First-principles data

Nb<sub>6</sub>W [R-3, no. 148] was studied in PBEsol+DMFT, where its calculated band gap equals 0.00 eV.
Within HSE12s, KAgC2 [P42/mmc] is found to have a calculated band gap of 3.67 eV.
Within HSE06, CsPdC<sub>2</sub>N<sub>2</sub>Br [I4/mmm, no. 139] is found to have a calculated band gap of 3.03 eV.
Co<sub>3</sub>Pd<sub>2</sub>Ge<sub>3</sub> [P3m1, no. 156] (at the lattice parameters of Co<sub>3</sub>Pd<sub>2</sub>Ni<sub>3</sub>) was studied in PBEsol+DMFT, where its calculated band gap equals 0.00 eV.